Calculated properties

HSE06@PBE gives a freestanding sheet of MoS2 a calculated band gap of 2.34 eV.
DFT (LDA) gives NaAgCl2 [P-3m1] (-2.25% biaxial strain in the (0001) plane, other dimensions held) a calculated band gap of 1.37 eV.
hybrid DFT (HSE06) predicts that a freestanding sheet of Mo2SeTe3 (+1% uniaxial strain along the shortest lattice vector, other dimensions fixed) has a calculated band gap of 1.60 eV.
DFT-PBE predicts that Zr2GeSiO8 [I-4] (-1.5% biaxial strain in the (110) plane) has a calculated band gap of 3.98 eV.
HSE06@PBE gives InCl2 [No. 52] a calculated band gap of 3.47 eV.
HSE06@PBE predicts that Al4N3F3 [No. 5] has a calculated band gap of 4.48 eV.
mBJ predicts that In2PAs [No. 160] has a calculated band gap of 0.76 eV.
DFT-PBE predicts that Ag2TlPS4 [No. 121] (with the lattice vectors of KAg2PS4) has a calculated band gap of 1.55 eV.